Calculations on a (112̄0)-oriented trigonal NbWSi₂C₄ surface (space group P3m1) (4.7 Å film) with vdW-DF2 (remark: doubtful: it includes the strain energy of another functional's geometry) yield a specific surface energy of 1.73 J m⁻².